O₂Te (Pmc2₁)
functional: r2SCAN+rVV10
electron mass (along a): 0.44 m_e
electron mass (along b): 1.6 m_e
electron mass (along c): 5.3 m_e

BrISn (P3m1)
functional: r2SCAN+rVV10
electron mass (in the ab plane): 0.31 m_e
electron mass (along c): 1.2 m_e